Simulation summary

| formula | symmetry | case | functional | result |
|---|---|---|---|---|
| Ta6W5Al | No. 71 | (001) surface plane, 20.5 Å slab | r2SCAN+rVV10 | surface energy 3.48 J/m2 |
| Pt2Ge | No. 139 | neutral vacant germanium site (VGe), 24-atom supercell, Ge-rich conditions | r²SCAN | formation energy 2.55 eV |
| L12 PtCu3 | - | molybdenum on the platinum site (MoPt), 1 in every 8 substituted | HSE | substitution energy 3.35 eV |
| Mn5NiS8 | No. 119 | copper on the manganese site (CuMn) (4-fold site), 1 in every 10 substituted | PBEsol+DMFT | largest lasting moment of a d shell in the paramagnet 3.579 μB; largest instantaneous moment of a d shell 3.759 μB |